Simulation summary

crystal, case, functional, remark, Bader charge of the attacked S [e], Bader charge of the leaving S [e], Bader charge of the molecule's Cl [e], Bader charge of the transferred H [e]
amorphous GeS2, "reaction S-S + HCl → S-Cl + H-S of one molecule with one S-S bond, at one 2.06 Å bond picked for a low transition state, with the attacked S bonded to 1 S and 1 Ge, and the leaving S to 2 S at an angle of 107° to the bond, with the molecule beside it, before it reacts", r2SCAN+rVV10, a learned potential made the glass, -0.34, 0.02, -0.28, 0.30